Simulation summary

| formula | space group | case | method | remark | result |
|---|---|---|---|---|---|
| WC-type ZrS | - | -2% (10-10) biaxial strain | PET-OMAD-S (machine-learned potential) | - | energy difference ΔE with respect to the unstrained lattice 13.12 meV atom⁻¹; mean in-plane normal stress in the tension-positive convention -6.155 GPa |
| Mg2CdZn2O5 | R-3m | +1.5% uniaxial strain along [1-100] | r2SCAN meta-GGA | - | energy difference ΔE with respect to the unstrained lattice 1.450 meV atom⁻¹; uniaxial normal stress (compression negative) 3.156 GPa |
| cubic SrTiO3 | Pm-3m | [110]–[001] shear strain: +2.25% | r2SCAN meta-GGA | - | energy difference ΔE with respect to the unstrained lattice 2.309 meV atom⁻¹; shearing stress (τ) 2.750 GPa |
| wurtzite BAs | - | +0.5% (10-10) biaxial strain | DFT (PBEsol) | - | energy difference ΔE with respect to the unstrained lattice 0.748 meV atom⁻¹; mean in-plane normal stress in the tension-positive convention 1.813 GPa |
| Cs2RbRhF6 | R-3 | [11-20]–[0001] shear strain: +2.25% | r2SCAN meta-GGA | doubtful: this method may have relaxed the cell to another structure than the given one | energy difference ΔE with respect to the unstrained lattice 0.770 meV atom⁻¹; shearing stress (τ) 0.569 GPa |
| Pb2Sn2SeTe3 | R3m | (0001) plane strained biaxially by +1%, remaining dimensions unchanged | rev-vdW-DF2 | - | energy difference ΔE with respect to the unstrained lattice 1.924 meV atom⁻¹; mean in-plane normal stress in the tension-positive convention 0.963 GPa |
| Pb4SSe2Te | P2/m | +1.6% biaxial strain in the (001) plane | optB88-vdW | - | energy difference ΔE with respect to the unstrained lattice 3.264 meV atom⁻¹; mean in-plane normal stress in the tension-positive convention 1.023 GPa |
| RuIn3 | P4_2/mnm | +2% (110) biaxial strain | PET-OMAD-S+D3(BJ) (machine-learned potential) | - | energy difference ΔE with respect to the unstrained lattice 9.576 meV atom⁻¹; mean in-plane normal stress in the tension-positive convention 3.503 GPa |